DFT results

Q: What does r2SCAN-D4//ωB97X-D3(BJ) give for the gas-phase dissociative ionization e⁻ + BMe2I → BMe2⁺ + I + 2 e⁻ (remark: not checked against measurements)?
A: The thermochemical threshold energy at 0 K is 9.70 eV.

Q: What does LDA on r2SCAN geometries give for the (110) antiphase boundary in cubic AlAs [F-43m, #216] (translated parallel to the fault from the ideal position, stretched 3% perpendicular to it at constant stress, mechanical work included) (remark: not checked against measurements)?
A: The fault energy is 844 mJ/m².